DFT results

Calculations on a substitutional Br impurity at the O site in bixbyite In2O3 in Ia-3, #206 (in its lowest form at each charge) with HSE06 hybrid DFT (remark: the supercell may bias an open shell's anisotropy; not checked against measurements) yield an ε(+3/+2) − E_VBM at ΔV/V = -1.5% (hydrostatic) of 0.272 eV, an ε(+3/+2) − E_VBM at ΔV/V = +1.5% (hydrostatic) of 0.363 eV, a charge transition level ε(+3/+2) relative to the VBM at -2% biaxial strain in the (001) plane, most favorable defect orientation of 0.204 eV, a charge transition level ε(+3/+2) relative to the VBM at +2% biaxial strain in the (001) plane, most favorable defect orientation of 0.364 eV, a (+3/+2) charge transition level above the VBM at -1% strain under uniaxial stress along [110], most favorable defect orientation of 0.317 eV and a (+3/+2) charge transition level above the VBM at +1% strain under uniaxial stress along [110], most favorable defect orientation of 0.293 eV.